Q: What does DFT-r2SCAN give for LiAg2PO4 (I-4)?
A: The 4d-projected electron count per Ag site in the occupied bands is 9.9, the Ag 4d-band center vs. VBM (occupied states) is -1.71 eV, the 3p-projected electron count per P site in the occupied bands is 1.1, the P 3p-band center vs. VBM (occupied states) is -5.90 eV, the 2p-projected electron count per O site in the occupied bands is 5.1 and the O 2p-band center vs. VBM (occupied states) is -3.65 eV.

Q: What does r²SCAN+rVV10 give for Nb2 P1 Rb1 Se10 (Pc, no. 7)?
A: The elastic modulus c11 is 29.4 GPa, the elastic modulus c12 is 9.9 GPa, the elastic modulus c13 is 15.5 GPa, the elastic modulus c22 is 30.3 GPa, the elastic modulus c23 is 14.2 GPa and the elastic modulus c33 is 79.7 GPa.

Task: estimate the r²SCAN+rVV10 result for Br1 H1 Te1 Th1 (R3m, no. 160).
Answer: electron effective mass in the ab plane 1.1 mₑ and effective electron mass in the c direction 13 mₑ

Task: estimate the DFT-r2SCAN result for TaFe2Pt8 (C2/m).
Answer: average partial charge on tantalum by Bader partitioning 1.87 e, average partial charge on iron by Bader partitioning 0.95 e and average partial charge on platinum by Bader partitioning -0.47 e